Crystal  Case  Method  Remark  Result
SiOCH model surface of methylated a-SiO2 (2.8 Si-CH3/nm², 1.4 OH/nm²)  reaction O-H* + Al(iBu)3 → O-Al(iBu)2* + isobutane (Al(iBu)3 = triisobutylaluminium), 1.45 nm² surface unit cell, gas-phase pressure of 10 Pa  transition-state theory on HSE06-D3(BJ)//r2SCAN+rVV10  r2SCAN+rVV10 missed its lab check on sticking probabilities; one patch of a glass that a learned potential made; the slab may have a lower form  log kb (base 10, backward reaction, s⁻¹) at 250 °C -3.5; log10 of the reactive sticking probability at 250 °C 0.0
β-Si3N4(0001) with surface group densities of 6.0 nm⁻² (OH) and 6.0 nm⁻² (NH)  reaction O-H* + Hf(NMe2)4 → O-Hf(NMe2)3* + HNMe2 (Hf(NMe2)4 = tetrakis(dimethylamido)hafnium), 1.50 nm² surface unit cell, gas-phase pressure of 10 Pa  transition-state theory on rev-vdW-DF2//r2SCAN+rVV10  this method missed its lab check on sticking probabilities; a lower path may exist; the slab has a lower form  log kb (base 10, backward reaction, s⁻¹) at 250 °C 8.9; log10 of the reactive sticking probability at 250 °C 0.0
bare (0001) face of ruthenium  reaction RuO4 → RuO3* + O* at a full inhibitor layer of 3-hexyne (bound by hexyne → C6H9* + ½ H2; 3.2 per nm²), less one molecule per cell,, 1.57 nm² surface unit cell, gas-phase pressure of 10 Pa  transition-state theory on r2SCAN+rVV10  not checked against measurements; from a constrained structure, not a true saddle; other bonds change too; with estimated vibrations  log kb (base 10, backward reaction, s⁻¹) at 250 °C 0.4
bare (110) face of molybdenum  reaction tBuCOOH → C5H9O* + O* + H* (in which further bonds part too; tBuCOOH = pivalic acid), 1.12 nm² surface unit cell, gas-phase pressure of 10 Pa  transition-state theory on optB88-vdW//r2SCAN+rVV10  r2SCAN+rVV10 missed its lab check on sticking probabilities; other bonds change too  log kb (base 10, backward reaction, s⁻¹) at 250 °C -14.6
bare (110) face of tungsten  reaction Mo(cht)(CO)3 → Mo(cht)(CO)2* + CO* (Mo(cht)(CO)3 = tricarbonyl(cycloheptatriene)molybdenum) at a full inhibitor layer of bis(dimethylamino)dimethylsilane (bound by SiMe2(NMe2)2 → SiC4H12N* + C2H6N*; 1.3 per nm²), 1.48 nm² surface unit cell, gas-phase pressure of 10 Pa  transition-state theory on rev-vdW-DF2//r2SCAN+rVV10  not checked against measurements; a spectator ligand has slipped on or left its metal; from a constrained structure, not a true saddle; the inhibitors move aside, over an unknown barrier; the rate leaves out the wait in a deeper state, so may be far too fast; the top may be a constrained point on the way into the layer; with estimated vibrations  log kb (base 10, backward reaction, s⁻¹) at 250 °C -20.5
bare TiN(100) surface  reaction Ru(EtCp)2 → C14H17Ru* + H* (by C-H scission, on the surface's metal atoms; Ru(EtCp)2 = bis(ethylcyclopentadienyl)ruthenium) at a full inhibitor layer of 1,3-dimethylimidazol-2-ylidene (bound by IMe → C5H7N2* + ½ H2; 3.4 per nm²), 1.78 nm² surface unit cell, gas-phase pressure of 10 Pa  transition-state theory on optB88-vdW//r2SCAN+rVV10  not checked against measurements; other bonds change too; with estimated vibrations  log kb (base 10, backward reaction, s⁻¹) at 250 °C 4.4
bare (111) face of copper  reaction MoO2Cl2 → MoO2Cl* + Cl* at a full inhibitor layer of 3-hexyne (bound by hexyne → C6H9* + ½ H2; 2.7 per nm²), less one molecule per cell,, 1.48 nm² surface unit cell, gas-phase pressure of 10 Pa  transition-state theory on r2SCAN+rVV10  not checked against measurements; from a constrained structure, not a true saddle; the inhibitors move aside, over an unknown barrier; with estimated vibrations  log kb (base 10, backward reaction, s⁻¹) at 400 °C 10.4; lg(rf / s⁻¹) per site, reverse reaction excluded, T = 400 °C 4.2
non-crystalline HfO2 with 6.7 surface OH groups per square nanometer  reaction Hf(NMe2)4 → HfC8H24N4(H)* (in which the surface's O-H bond parts, with what it took from the surface in brackets; Hf(NMe2)4 = tetrakis(dimethylamido)hafnium) at a full inhibitor layer of ethanethiol (bound by EtSH + OH* → C2H5S* + H2O; 3.3 per nm²), 1.19 nm² surface unit cell, gas-phase pressure of 10 Pa  transition-state theory on optB88-vdW//r2SCAN+rVV10  not checked against measurements; an unconfirmed saddle; one patch of a glass that a learned potential made; with estimated vibrations  log kb (base 10, backward reaction, s⁻¹) at 250 °C 8.9; lg(rf / s⁻¹) per site, reverse reaction excluded, T = 250 °C 2.0